A (10-10)-oriented surface of C2TiV [R-3m, #166] (t_film = 4.3 Å) was studied in DFT (r2SCAN) (remark: doubtful: it includes the strain energy of another functional's geometry), where its surface energy equals 4.08 J/m2.

Within SevenNet-0 (machine-learned potential), a (001)-oriented surface of tetragonal molybdenum dioxide (t_film = 4.7 Å) is found to have a surface energy of 1.61 J/m2.

A (001)-oriented surface of rocksalt titanium mononitride [Fm-3m, #225] (t_film = 6.4 Å) was studied in DFT (LDA), where its surface energy equals 1.75 J/m2.

Within RPBE, a (100)-oriented surface of ordered PtGe0.5Si0.5 [Pmma, #51] (t_film = 5.0 Å) (remark: doubtful: it includes the strain energy of another functional's geometry) is found to have a surface energy of 0.38 J/m2.

A (001)-oriented surface of Ag2Cd [Immm, #71] (t_film = 9.0 Å) was studied in PET-OMat-S (machine-learned potential), where its surface energy equals 0.82 J/m2.

Within DFT-PBE, the (100) surface of D022-TiGa3 [I4/mmm] (7.6 Å film) is found to have a surface energy of 1.42 J/m2.

Within DFT-PBEsol, the (100) surface of Au3Bi [Pmmn] (6.8 Å film) is found to have a surface energy of 0.90 J/m2.

Measurements on Ti (phase not stated) find a mean surface energy of 1.7 J/m² (high temperature, printed temperature unit doubtful). Within DFT-PBEsol, a (001)-oriented surface of face-centered cubic titanium (t_film = 18.3 Å) is found to have a surface energy of 1.77 J/m2.

In experiments on Al (Fm-3m), the mean surface energy is 0.98 J/m². Within MACE-MPA-0 (machine-learned potential), a (111)-oriented surface of Al (aluminum) [Fm-3m, #225] (t_film = 14.0 Å) is found to have a surface energy of 0.78 J/m2.

A (0001)-oriented surface of Co9Ta2W [R-3m, #166] (t_film = 12.3 Å) was studied in EAM (force field), where its surface energy equals 2.11 J/m2.

A (010)-oriented surface of NaS4ScY2 [C2/m, #12] (t_film = 7.7 Å) was studied in DFT (r2SCAN) (remark: doubtful: it includes the strain energy of another functional's geometry), where its surface energy equals 1.06 J/m2.

Within DFT (LDA), a (110)-oriented surface of Co2NiSi6 [Immm, #71] (t_film = 12.2 Å) is found to have a surface energy of 1.69 J/m2.

A (001)-oriented surface of α-CrO4Sr2 [I4/mmm, #139] (t_film = 12.5 Å) was studied in SevenNet-l3i5 (machine-learned potential), where its surface energy equals 0.54 J/m2.

A (11-20)-oriented surface of CNTaTi [R3m, #160] (t_film = 7.7 Å) was studied in PET-MAD-S 1.6 (machine-learned potential), where its surface energy equals 3.36 J/m2.

A (010)-oriented surface of GeO4Ti [Cmmm, #65] (t_film = 9.8 Å) was studied in DFT-PBE, where its surface energy equals 0.94 J/m2.

A (001)-oriented surface of orthorhombic cobalt monophosphide (t_film = 5.5 Å) was studied in revPBE (remark: doubtful: it includes the strain energy of another functional's geometry), where its surface energy equals 1.41 J/m2.

A (110)-oriented surface of chalcopyrite-type zinc tin phosphide (t_film = 7.9 Å) was studied in PET-OMat-S (machine-learned potential), where its surface energy equals 0.68 J/m2.

The (110) surface of Li4NH [I41/a] (6.8 Å film) was studied in DFT-PBEsol, where its surface energy equals 0.85 J/m2.

A (010)-oriented surface of ordered Hg0.4Zn0.6S0.8Se0.2 [Imm2, #44] (t_film = 7.9 Å) was studied in r²SCAN+D4 (remark: doubtful: it includes the strain energy of another functional's geometry), where its surface energy equals 0.46 J/m2.

A (010)-oriented surface of ordered Zr0.5Ti0.5Si [Pmc21, #26] (t_film = 10.4 Å) was studied in DFT-PBE, where its surface energy equals 2.27 J/m2.

Within DFT-PBEsol, a (010)-oriented surface of Fe3Mn [Cmmm, #65] (t_film = 7.9 Å) (remark: doubtful) is found to have a surface energy of 2.80 J/m2.

A (11-20)-oriented surface of ordered Cd0.5Zn0.5Te [R3m, #160] (t_film = 6.6 Å) was studied in PBEsol+D3(BJ) (remark: doubtful: it includes the strain energy of another functional's geometry), where its surface energy equals 0.56 J/m2.

Within MACE-MPA-0 (machine-learned potential), a (111)-oriented surface of AlCo3 [Pm-3m, #221] (t_film = 8.1 Å) is found to have a surface energy of 1.88 J/m2.

A (001)-oriented surface of Ge5SiTa3 [C2, #5] (t_film = 20.3 Å) was studied in DFT-PBEsol (remark: doubtful: it includes the strain energy of another functional's geometry), where its surface energy equals 1.93 J/m2.